| formula | symmetry | method | calculated energy gap [eV] |
|---|---|---|---|
| In6Sb3Te2Se | C2/m | DFT (PBEsol) | 0.00 |
| sodium hexafluorohafnate(IV) | P-31m | SCAN0 | 10.92 |